Computed values

At the r2SCAN+rVV10 level, an isolated Co adatom on Cu(111) with 25% Sb in the top layer (remark: the added element's arrangement is assumed) shows a shortest distance to an Cu atom at the most stable adsorption site of 2.41 Å, a vertical distance above the outermost atom of the clean surface, at the minimum-energy site of 1.08 Å, a Bader charge q in the most favorable site of 0.29 e and an absolute Hirshfeld spin moment of the adatom at its most stable site of 2.04 Bohr magnetons.